Compound, Symmetry, System, Functional, Remark, Result
MoO₂Cl₂/MgO(100) adsorption system with a bare substrate, -, "adsorbed as the whole molecule, 0.71 per square nanometre", ωB97M-V//r2SCAN+rVV10, not checked against measurements; a bond of the surface opens, E_ads (negative for stable adsorption) -1.70 eV
amorphous SiO₂ with 4.1 OH groups/nm², -, "N atom (in C6H20AlN3; bonded to H, 2 C and Al) of reacted Al(NMe2)3 (turned into C6H20AlN3 (with H2 from the slab, on O)), θ = 0.69 nm⁻²", PBEsol ΔSCF on r2SCAN+rVV10 geometries, "not checked against measurements; one small patch, and a learned potential made the glass; the surface is metastable, as it has a lower form; other products may be lower", N 1s XPS chemical shift from N bound to 2 C and one Al in gas-phase Al[N(CH3)2]3 3.11 eV
uncharged aqueous species [GeF₄(H₂O)₂], -, singlet octahedral complex, B3LYP-D4/C-PCM with 12 explicit outer waters, -, "av. Ge–F bond distance 1.813 Å; average Ge–O_w bond distance 1.937 Å; number of H-bonds donated to outer-shell waters 4; hydrogen-bond number N_HB (donor: outer waters, acceptor: solute) 3"
SiC, P63mc, "4H polytype, in biaxial tension in (10-10), equal strains in the plane, free along its normal", DFT (PBEsol), -, average in-plane true stress at 0.8% biaxial strain 4.28 GPa; average in-plane true stress at 2% biaxial strain 10.2 GPa; average in-plane true stress at 4% biaxial strain 19.1 GPa; average in-plane true stress at 6% biaxial strain 26.5 GPa; average in-plane true stress at 8% biaxial strain 32.6 GPa; average in-plane true stress at 10% biaxial strain 37.4 GPa
bare (0001) face of ruthenium, -, "bis(ethylcyclopentadienyl)ruthenium adsorbed on a full inhibitor layer of 3-hexyne (bound by hexyne → C6H9* + ½ H2; 3.2 per nm²), less one molecule per cell,, lateral cell area: 1.57 nm²", r2SCAN+rVV10, not checked against measurements, E_ads of the molecule (negative = bound) -0.76 eV
CdTe, F-43m, "antiphase boundary on (110), after sliding sideways from the ideal structure, with 2×10²⁰ free holes per cm³", PBEsol on r2SCAN geometries, not checked against measurements, planar fault energy 849 mJ/m²
amorphous HfO₂ with 6.7 OH/nm², -, "reaction O-H* + HfCp2Cl2 → O-Hf(C5H5)2Cl* + HCl (HfCp2Cl2 = dichlorobis(cyclopentadienyl)hafnium) at a full inhibitor layer of (dimethylamino)trimethylsilane (bound by SiMe3(NMe2) + H* → SiC3H9* + C2H7N; 2.5 per nm²), less one molecule per cell,, lateral cell area: 1.19 nm²", rev-vdW-DF2//r2SCAN+rVV10, "not checked against measurements; from a constrained structure, not a true saddle; one patch of a glass that a learned potential made", "saddle-point energy relative to the isolated reactants 0.70 eV; activation barrier from the adsorbed state 1.64 eV; shift of the transition-state energy by the inhibitor, inhibited less uninhibited surface, each at its best site 1.04 eV"
Ge(100)-(2×1):H with one H bonded to each Ge of every dimer, -, "band of the N-C stretch of CH2 bonded to C and N (mixed with the N-C stretch of CH3 bonded to N; skeletal bend at Hf bonded to Ge and three N; one mode per cell) at the reacting site after the step Ge-H* + Hf(NEtMe)4 → Ge-Hf(NEtMe)3* + HNEtMe, lateral cell size 1.3 nm²", rev-vdW-DF2, the product may have lower forms, d_avg of the bonds involved in the stretching mode 1.459 Å
Al₇BN₈, Cm, "Y on the Al site (Y_Al), ordered alloy, 4-fold N-coordinated 4b site, mean host bond length 1.90 Å, pure-element chemical potentials", hybrid DFT (HSE06), a hybrid suits this metal reservoir poorly; not checked against measurements, "formation energy for E_F in the middle of the band gap 1.35 eV; stable charge state q at midgap E_F 0.00 e; defect formation energy ΔH_D,q (q = +3, E_F = E_V) -1.62 eV; defect formation energy ΔH_D,q (q = +2, E_F = E_V) -1.08 eV; defect formation energy ΔH_D,q (q = 0, E_F = E_V) 1.35 eV; defect formation energy ΔH_D,q (q = -2, E_F = E_V) 10.29 eV"
bulk solid HfF₄, C2/c, etch reaction HfF4(s) + 4 HI(g) → HfI4(g) + 4 HF(g), RPBE//r2SCAN+rVV10, only r2SCAN+rVV10 has a lab check's verdict, ΔE_rxn per atom removed (overall reaction) 1.96 eV
"supported Ag_3 cluster on bare TiN(111), Ti-terminated", -, "lowest-lying isomer found, unreacted with the support", DFT (PBEsol), the same calculation in r2SCAN+rVV10 missed its lab check; the program warned about an electronic state; the slab's magnetism may be an artefact, "adatom detachment energy (one atom, final state an isolated adatom) 0.21 eV"
diamond (carbon), -, "O–vacancy pair (O_C–V_C), charge -2, spin 1, about Cs symmetry, nucleus: C with 3 C at 1.49 to 1.50 Å, with the most spin", r2SCAN on HSE06 geometries, in a test radical the isotropic part was over 25% off the all-electron value, ¹³C Fermi contact term a 151 MHz; b(¹³C) (where A∥ = a + 2b) 30.6 MHz